[r2SCAN on HSE06 geometries] wurtzite AlN (space group P63mc), Hf on Al's site next to a vacancy of N, charge -1, spin 1/2, about C1 symmetry, nucleus: Al with 4 N at 1.87 to 1.90 Å, 5.3 Å from the atom with the most spin (remark: the isotropic part lacks core polarization): isotropic ²⁷Al hyperfine coupling a = 30.9 MHz, axial ²⁷Al hyperfine coupling b (A∥ = a + 2b) = 1.88 MHz
[HSE06 hybrid DFT] alpha-Al2O3 (space group R-3c), Ca on Al's site next to Si on Al's site, charge +2, spin 1, about C1 symmetry, nucleus: Al with 6 O at 1.80 to 2.15 Å, 5.86 Å from the atom with the most spin (remark: the isotropic part lacks core polarization): isotropic ²⁷Al hyperfine coupling a = -12.3 MHz, axial ²⁷Al hyperfine coupling b (A∥ = a + 2b) = 0.27 MHz